Computed values

## amorphous multicomponent oxide with In, Ga and Zn cations in a mole ratio of 1:4:1, Ga atom (bonded to 5 O; to 4 O without the defect; 3.27 Å from the defect) at interstitial H (charge -1; as H on metal; nearest metals Ga at 1.6 Å, Ga at 1.6 Å, Ga at 2.5 Å, Ga at 3.1 Å and Ga at 3.3 Å)
LAK on r²SCAN geometries results
remark: such values missed their lab check; a learned potential made the glass; usually not the lowest form at this charge; includes a lasting rearrangement of the glass
⁷¹Ga quadrupole coupling C_Q (eQV_zz/h): 15.0 MHz

## amorphous multicomponent oxide with In, Ga and Zn cations in a mole ratio of 1:3:6, Ga atom (with a share of the trapped electrons; neighbours O at 1.89, 1.92 and 1.93 Å; nearest metal Zn at 2.37 Å; 3.08 Å from the defect) at an O vacancy holding one H (charge -1; as H on metal; the missing O was bonded to 2 Ga and 2 Zn; nearest metals Zn at 1.8 Å, Zn at 2.2 Å, Ga at 2.7 Å, Ga at 3.1 Å and Ga at 3.4 Å)
r2SCAN meta-GGA results
remark: such values missed their lab check; a learned potential made the glass; it may ionize in a larger cell; metals trap two of the electrons, and in HSE06 such forms are almost never as stable as charge +1
⁷¹Ga quadrupole coupling C_Q (eQV_zz/h): -21.3 MHz
EFG asymmetry parameter η: 0.38